Task: estimate the TASK result for the (100) surface of Ba2HfS2Se2 (space group I4/mmm) (12.3 Å film).
Answer: electron affinity 2.97 eV